* C on O's site near the interface of amorphous Al2O3 on β-Ga2O3(-201), 0.8 Å from interface 1 on the β-Ga2O3 side: HSE (remark: one site in one model; a metastable level; this method missed its lab check) ε(+1/0) above the β-Ga2O3 valence band maximum 1.82 eV
* (V_O + N) near the interface of β-Ga2O3(-201) with overlying amorphous SiO2, 1.0 Å from interface 1 on the β-Ga2O3 side: r²SCAN (remark: one site in one model; a metastable level in HSE06; includes a wider rearrangement of the stack; the same calculation in HSE06 missed its lab check) ε(+2/+1) above the β-Ga2O3 valence band maximum 0.83 eV, ε(+1/0) above the β-Ga2O3 valence band maximum 0.33 eV